## individual Cu ad-atom on Cu(100) whose topmost layer has one in four atoms replaced by Ga
GGA-PBEsol results
remark: not checked against measurements; the added element's arrangement is assumed
activation energy for adatom hopping along the easiest direction: 0.595 eV
activation barrier for atomic exchange between the adatom and the surface layer: 0.560 eV

## a single Rh adatom on Ru(10-10)
GGA-PBEsol results
remark: the same calculation in r2SCAN+rVV10 missed its lab check on barriers
activation energy for adatom hopping along the easiest direction: 0.487 eV
activation energy for adatom hopping in the second easiest direction: 1.367 eV